Calculated properties

vacant O site near the interface of orthorhombic-phase Hf₀.₅Zr₀.₅O₂(100) on amorphous SiO₂, 4.5 Å into the orthorhombic Hf₀.₅Zr₀.₅O₂ layer from interface 1, coordinated by 2 Hf plus 1 Zr by hybrid DFT (HSE06) (remark: one site in one model; this method missed its lab check) => isotropic HFCC (91Zr) of the atom with the largest spin population, charge state +1 -90.2 MHz
an O vacancy near the interface of amorphous ZrO2 on amorphous Al2O3, 0.6 Å into the amorphous ZrO2 from interface 2, at a site bonded to 1 Al + 3 Zr by hybrid DFT (HSE06) (remark: one site in one model; this method missed its lab check) => isotropic HFCC (91Zr) of the atom with the largest spin population, charge state +1 -111.2 MHz
O vacancy near the monoclinic-ZrO₂(001)/amorphous-SiO₂ interface, distance from interface 1 into m-ZrO₂: 5.9 Å, site bonded to 3 zirconium atoms by hybrid DFT (HSE06) (remark: one site in one model; this method missed its lab check) => isotropic HFCC (91Zr) of the atom with the largest spin population, charge state -1 13.6 MHz